Computed values

We ran r2SCAN on oxygen vacancy near the a-Al2O3/a-SiO2 interface (2-coordinated site (all Si) in amorphous SiO2, 5.9 Å away from interface 1) (remark: one site in one model; one charge is only metastable; not converged with the cell's size; the same calculation in HSE06 missed its lab check) and found that its trap energy E_T − E_V for the 0/-1 transition, with respect to the a-Al2O3 valence band is 4.59 eV and its trap energy E_T − E_V for the -1/-2 transition, with respect to the a-Al2O3 valence band is 5.11 eV.